DFT results

Calculations on gaseous CrO2⁻ (quartet, anion of: chromium dioxide) with ωB97X-D3(BJ) yield a Cr-O distance (center to ligand) of 1.638 Å and a O-Cr-O angle of 139 degrees.